First-principles data

When KNaTaNbS6 (space group P1, no. 1) is calculated with HSE06 hybrid DFT (remark: doubtful: it includes the strain energy of another functional's geometry), the energy of mixing from KNaNb2S6 and KNaTa2S6 in the Cm structure is -0.967 meV/atom.